Li2B4O7 (I41cd), holes by HSE06+SOC (remark: The holes are so heavy that they may hop rather than move in bands, which the calculation assumes) => maximum power factor per unit relaxation time (PF/τ) at 300 K 9.1 ×10¹⁰ W/(m K² s), maximum power factor per unit relaxation time (PF/τ) at 600 K 7.4 ×10¹⁰ W/(m K² s), maximum power factor per unit relaxation time (PF/τ) at 900 K 6.0 ×10¹⁰ W/(m K² s)
AuInS (P21/c), electrons by HSE06+SOC => maximum power factor per unit relaxation time (PF/τ) at 300 K 11 ×10¹⁰ W/(m K² s), maximum power factor per unit relaxation time (PF/τ) at 600 K 32 ×10¹⁰ W/(m K² s), maximum power factor per unit relaxation time (PF/τ) at 900 K 60 ×10¹⁰ W/(m K² s)
Mg₄V₂O₉ (magnesium vanadium oxide) (P3̄c1, #165), holes in the valence band by r2SCAN+SOC => S (600 K, doping 1e+18 cm⁻³) 816 μV K⁻¹, S (600 K, doping 1e+19 cm⁻³) 618 μV K⁻¹, S (600 K, doping 1e+20 cm⁻³) 419 μV K⁻¹, S (600 K, doping 1e+21 cm⁻³) 223 μV K⁻¹
CuFeO(PO₄) (Pnma, #62) by r2SCAN+U => one-dimensional rms displacement of Cu atoms at 0 K 0.041 Å, one-dimensional rms displacement of Fe atoms at 0 K 0.039 Å, one-dimensional rms displacement of P atoms at 0 K 0.038 Å, one-dimensional rms displacement of O atoms at 0 K 0.057 Å
ordered MgTe₀.₅S₀.₅ (I4̄2d, #122), at 300 K by r2SCAN+rVV10 => lattice contribution to the thermal conductivity parallel to a 8.5 W/mK, phonon thermal conductivity along b 8.5 W/mK, lattice part of the thermal conductivity along c 8.2 W/mK
PtSi3P2 (P1) by r2SCAN (remark: signs depend on the cell's orientation) => SHG coefficient d16 -72.9 pm/V, SHG coefficient d12 -35.5 pm/V, SHG coefficient d14 32.2 pm/V, SHG coefficient d32 15.6 pm/V, SHG coefficient d11 14.8 pm/V, SHG coefficient d33 -10.4 pm/V
In₃SiF₇ (Cm, #8), negative charge carriers (e⁻) by r2SCAN+SOC => S (900 K, doping 1e+18 cm⁻³) -663 μV K⁻¹, S (900 K, doping 1e+19 cm⁻³) -465 μV K⁻¹, S (900 K, doping 1e+20 cm⁻³) -270 μV K⁻¹, S (900 K, doping 1e+21 cm⁻³) -103 μV K⁻¹
TiAl₃ (titanium trialuminide) (I4/mmm, #139) by r2SCAN => average linear thermal expansion coefficient at 300 K 10.3 ppm/K, mean coefficient of linear thermal expansion from 300 to 1000 K 11.5 ppm/K, full-QHA average linear expansion coefficient α at 300 K 10.8 ppm/K, electronic component α_e of the coefficient of thermal expansion 0.1 ppm/K, Grüneisen parameter γ at 300 K 1.50, isochoric temperature derivative of pressure at 300 K 3.5 MPa/K